DFT-HSE06 run on Mg4TeSSe2 [P2/m, #10] (remark: doubtful: it includes the strain energy of another functional's geometry) finished: Mg2SSe–Mg2TeSe mixing energy (R-3m endmembers as reference) = 39.05 meV per atom